| crystal | symmetry | system | measured | functional | result |
|---|---|---|---|---|---|
| FePtNi2 | P3m1 | - | - | PBE | unit-cell parameter a 2.644 Å; cell parameter along the c axis 8.356 Å; ρ_calc 12.09 g/cm³; average nearest-neighbour interatomic distance 2.529 Å |
| 2H-tin disulfide | P-3m1, no. 164 | under biaxial strain of +0.8% in the (0001) plane | SnS2 (P-3m1): band gap 2.1 eV (n-type) | LDA | theoretical energy gap 1.0 eV |
| cubic MoP (molybdenum phosphide) | F-43m, no. 216 | - | - | WC | electronic density of states near the Fermi level (within about 0.2 eV) 1.074 states/eV per atom; average v_F 2.752 10⁵ m/s; spin polarization around the Fermi energy -17.24 %; highest spin magnetic moment among all atomic sites 0.837 Bohr magnetons |
| BBiO4 | I-4 | - | - | AM05 | isotropic shear modulus μ (Hill approximation) 12.59 GPa; VRH Young's modulus 33.47 GPa; elastic stiffness c11 68.42 GPa; elastic stiffness c12 11.39 GPa; elastic stiffness c13 28.16 GPa |
| InGaAl2O6 | Cm | +1% biaxial strain in the (001) plane | - | MACE-MPA-0 (machine-learned potential) | elastic strain energy 1.601 meV/atom; avg. in-plane stress (+ = tension) 2.310 GPa |
| rhombohedral InGa4AlP6 | R3, no. 146 | under biaxial strain of -2% in the (0001) plane | - | r2SCAN+D3(BJ) | lowest zone-center optical phonon frequency (negative if imaginary) 72.97 cm⁻¹; average electronic part of the relative permittivity 8.877; orientationally averaged refractive index in the long-wavelength limit 2.979 |
| tetragonal In3N2Sb | I-4m2, no. 119 | - | - | WC | electronic density of states near the Fermi level (within about 0.2 eV) 0.304 states/eV per atom |
| orthorhombic MgCdSn2Se4 | Cmmm, no. 65 | - | - | PBE | electronic density of states near the Fermi level (within about 0.2 eV) 0.151 states/eV per atom |